{"formula": "lutetium pyrosilicate", "sg": "Fd-3m", "xc": "HLE17", "me* [m0]": 0.42}
{"formula": "HgB2C8N8", "sg": "P-3m1", "xc": "SG4", "theoretical direct band gap [eV]": 4.547}